Simulation summary

- amorphous indium zinc oxide with an atomic In:Zn ratio of 1:5, O atom (bonded to 4 Zn; 3.43 Å from the defect) at interstitial H (charge -1; as H on metal; nearest metals Zn at 1.6 Å, Zn at 1.7 Å, Zn at 2.7 Å, Zn at 2.8 Å and In at 2.8 Å): HSE06 on r2SCAN geometries (remark: such values missed their lab check; a learned potential made the glass; usually not the lowest form at this charge) ¹⁷O quadrupole coupling constant (C_Q) 2.12 MHz
- the gas-phase reaction MnCp(CO)2(CNMe) → MnCp(CO)2 + CNMe, CNMe: methyl isocyanide: PBE0-D3(BJ) (remark: this method missed its lab check; a ground state's spin is unsure) reaction enthalpy for bond cleavage at 298 K 194.4 kJ/mol, reaction entropy change at 298 K, 1 bar 173 J/(mol K)
- one Al atom replacing one Si atom 0.6 Å under the Si-terminated (111) face of TiSi2 in the C54 structure, shortest axis a, longest axis c: RPBE on rescaled rev-vdW-DF2 geometries (remark: the same calculation in rev-vdW-DF2 missed its lab check on pure metals; the clean surface is partly reconstructed) E_f(Al_Si) with respect to solid Al and Si 0.40 eV, segregation energy relative to the equivalent site 4.4 Å below the surface (negative if this site is favored) 0.12 eV
- amorphous SiO2 MIM capacitor with Pt(111) electrodes, O atom (bonded to 2 Si at 1.61 to 1.62 Å with an angle of 169°; 4.9 Å into the amorphous SiO2 from the electrode's outer plane) in a stack: r2SCAN ΔSCF (remark: atoms' shifts narrowly missed their lab check; one small model of the interface; the stack has a lower, rebuilt form; the shift's zero is unsure by a few tenths of an eV) ΔE_B(O 1s) relative to the a-SiO2 average taken 3–5.5 Å from the metal electrode 0.24 eV
- cubic Al2Y (Fd-3m), Y monovacancy (VY): RPBE + defect scattering theory (remark: not checked against measurements) dilute-limit defect resistivity per at.% 37.4 μΩ cm per at.%
- thermal ALD growth of iridium on Ir(111) using Ir(acac)(CO)2–O2–CH3OH cycles, doses: 10 Pa for 2 s then 100 Pa for 10 s then 100 Pa for 10 s, with 5 s purges, acac: acetylacetonate: a mean-field microkinetic model on rev-vdW-DF2 (worse than guessing on published processes) (remark: this model missed its lab check; the model has no sink for the precursor's carbon, so any that stays limits growth; self-limited growth) net Ir loading per cycle at T = 200 °C 1.1 atoms/nm², net Ir loading per cycle at T = 300 °C 2.0 atoms/nm²
- InGaZnO4 in a low-density amorphous state at 4.75 g/cm³, Zn atom (bonded to 4 O; 3.92 Å from the defect) at an O vacancy holding one H (charge +1; as H on metal; the missing O was bonded to 1 In and 2 Ga; nearest metals In at 2.0 Å, Ga at 2.7 Å, Ga at 2.9 Å, Zn at 3.2 Å and Zn at 3.3 Å): HSE06 on r2SCAN geometries (remark: such values missed their lab check; a learned potential made the glass; includes a lasting rearrangement of the glass) ⁶⁷Zn C_Q 25.4 MHz
- Si-doped t-ZrO2 (P42/nmc) with 6.25% cation substitution and 1.56% of O sites vacant, the vacancies left uncompensated, unstressed, disorder represented by a single Zr30Si2O63 quasirandom cell: HSE06 (remark: not checked against measurements; the tetragonal cell is distorted, and is tetragonal only on average) smallest pseudocubic lattice constant 5.059 angstrom, second-longest pseudocubic lattice parameter 5.062 angstrom, largest of the three pseudocubic cell lengths 5.209 angstrom